Calculations on La_Ti at the C54-TiSi₂(010)/Si(001) interface (2D concentration of 1.35×10¹⁴ atoms per cm²) with HSE06 (remark: the contact is strongly strained; a lone dopant may differ; an idealized interface; the same calculation in r2SCAN failed its lab check) yield a relative energy of a dopant substituting for Ti in the 2nd atomic layer of C54 TiSi₂ (main interface site = 0) of 0.00 eV and a segregation-profile energy at the Ti site in the bulk-like region of C54-TiSi₂, zero at the main interface site of 3.59 eV.

With r2SCAN, we obtain for TiN(001)/Si(001) interface with W substituted for Ti (2D concentration of 1.35×10¹⁴ atoms per cm²) (remark: the contact is strongly strained; an idealized interface; this method failed its lab check) an energy with respect to the main interfacial site when replacing titanium in the first atomic layer of TiN of 0.00 eV and a substitutional impurity energy on the titanium site in the bulk region of TiN, referenced to the principal interface site of 0.93 eV.

With HSE06, we obtain for Te in place of As at the interface of NiAl(001) on GaAs(001) (1.56×10¹⁴ per cm²) (remark: a lone dopant may differ; an idealized interface; the same calculation in r2SCAN failed its lab check on Si and Ge) a substitutional impurity energy on the arsenic site in the bulk region of GaAs, referenced to the principal interface site of 1.25 eV, a relative energy ΔE at the substitutional As site in the third atomic layer of GaAs (main interface site taken as zero) of 0.40 eV and an energy with respect to the main interfacial site when replacing arsenic in the first atomic layer of GaAs of 0.00 eV.

Calculations on B substituting for Si at the CoSi₂(110)/Si(110) interface (2D concentration of 1.59×10¹⁴ atoms per cm²) with r2SCAN (remark: another sort of site lies lower; the contact is strongly strained; an idealized interface; this method failed its lab check) yield a relative energy when substituting for Si in the bulk-like region of Si (main interface site = 0) of 0.59 eV, a ΔE vs. main interface site (Si site, atomic layer 5 of Si) of 0.44 eV, a relative energy (Si site in the 3rd Si atomic layer vs. main interface site) of 0.20 eV, an E(Si site, 2nd atomic layer of Si) − E(main interface site) of 0.00 eV, a ΔE vs. main interface site (Si site, atomic layer 1 of Si) of 0.14 eV and a substitutional impurity energy on the silicon site in the bulk region of CoSi₂, referenced to the principal interface site of 1.44 eV.